{"formula": "ordered Cd0.5Zn0.5Se (010)", "sg": "Cm, no. 8", "case": "8.3 Å film", "xc": "PBEsol", "electron affinity [eV]": 4.05}
{"formula": "1T-tin disulfide", "case": "2D sheet, 1 layer", "xc": "PBE0@PBE", "electron affinity [eV]": 4.60, "measured": "SnS2 (P-3m1): electron affinity = 4.16 eV (single crystal, 300 K, slight surface contamination, possible band bending, XPS and IPES)"}
{"formula": "GST124", "sg": "R3m, no. 160", "case": "2D sheet, 2 layers", "xc": "vdW-DF2", "remark": "doubtful", "electron affinity [eV]": 5.25}
{"formula": "monoclinic zirconium dioxide (001)", "case": "8.0 Å film", "xc": "PBE", "electron affinity [eV]": 3.18, "measured": "ZrO2 (phase not stated): electron affinity = 2.4 eV"}
{"formula": "MgZn5O6 (10-10)", "sg": "P31m, no. 157", "case": "14.6 Å film", "xc": "PBEsol", "electron affinity [eV]": 4.88}
{"formula": "ZnAl2P2I2", "case": "2D sheet", "xc": "HSEsol", "remark": "doubtful", "electron affinity [eV]": 3.25}
{"formula": "ordered MoS0.5Se1.5", "sg": "Cm, no. 8", "case": "2D sheet, 3 layers", "xc": "optB88-vdW", "remark": "doubtful", "electron affinity [eV]": 3.98}
{"formula": "ordered BeCd0.5Zn0.5Te1.5Se0.5 (010)", "sg": "Cm, no. 8", "case": "10.3 Å film", "xc": "LDA", "electron affinity [eV]": 3.80}